{"compound": "Ti10CuSb5", "space_group": "C2", "system": "neutral H_i center, 32 atoms per supercell, pure elements as reference", "method": "r²SCAN+D3(BJ)-ATM", "formation energy [eV]": -0.39}
{"compound": "(100)-oriented ordered Hf0.5Zr2.5C2 surface", "space_group": "C2/m", "system": "13.9 Å thick", "method": "r2SCAN meta-GGA", "vacuum work function [eV]": 3.04}
{"compound": "(010)-oriented Au3InAl surface", "space_group": "P21/m", "system": "8.5 Å thick", "method": "GGA-PBEsol", "vacuum work function [eV]": 4.58}
{"compound": "AgCdInSe3", "space_group": "Cm", "system": "(010) surface, 10.7 Å film", "method": "r²SCAN+SOC", "remark": "doubtful: it includes the strain energy of another functional's geometry", "surface formation energy [J m-2]": 0.34}
{"compound": "Mg2ZnCd3Se4Te2", "space_group": "Cm", "method": "MACE-MPA-0 (machine-learned potential)", "mean atomic volume [A^3/atom]": 30.1}
{"compound": "HfTa2Nb2", "system": "(0001)-oriented film, thickness ≈ 10 Å, indices referred to the ordered cell, V substituted for the outermost Ta", "method": "GGA-PBEsol", "net magnetization [μB/atom]": 0.30}
{"compound": "(001)-oriented CrCo2 surface", "space_group": "Cmcm", "system": "7.8 Å thick", "method": "PET-OMat-S (machine-learned potential)", "surface formation energy [J m-2]": 2.71}
{"compound": "(10-11)-oriented YScO3 surface", "space_group": "R-3", "system": "9.1 Å thick", "method": "HSE03+SOC", "conduction band minimum below the vacuum level [eV]": 1.31}